Computed values

At the ωB97X-D3(BJ) level, gaseous P(CF3) (name: (trifluoromethyl)phosphorus) shows a r(P-C) of 1.880 Å.
According to ωB97X-D3(BJ), gaseous PMe2(NCO) (name: (isocyanato)dimethylphosphine) has a P–C interatomic distance (central atom to ligand) of 1.831 Å, a r(P-N) of 1.726 Å, a ∠C–P–C of 99 deg, a smallest carbon–phosphorus–nitrogen angle of 98 deg and a largest carbon–phosphorus–nitrogen bond angle of 99 deg.
At the ωB97X-D3(BJ) level, gaseous PPhCl2⁻ (doublet, anion of: dichloro(phenyl)phosphine) shows a P–C interatomic distance (central atom to ligand) of 1.845 Å, a P–Cl interatomic distance (central atom to ligand) of 2.367 Å, a C–P–Cl angle of 90 deg and a ∠Cl–P–Cl of 178 deg.
At the PBE0-D3(BJ) level, gaseous PEt3 shows a coordination bond length P-C, central atom to ligand of 1.849 Å, a central P atomic charge from intrinsic atomic orbitals of 0.52 e and a net atomic charge of the central phosphorus atom by Bader partitioning of 1.49 e.
According to ωB97X-D3(BJ), gaseous P(vinyl)3 (name: trivinylphosphine) has a P–C interatomic distance (central atom to ligand) of 1.818 Å, a smallest C–P–C bond angle of 99 deg and a largest C–P–C bond angle of 101 deg.
At the ωB97X-D3(BJ) level, gaseous PMe (name: methylphosphorus) shows a r(P-C) of 1.834 Å.
At the PBE0-D3(BJ) level, gaseous PMe2(NiPr2) shows a coordination bond length P-C, central atom to ligand of 1.840 Å, a coordination bond length P-N, central atom to ligand of 1.692 Å, a central P atomic charge from intrinsic atomic orbitals of 0.70 e and a net atomic charge of the central phosphorus atom by Bader partitioning of 1.79 e.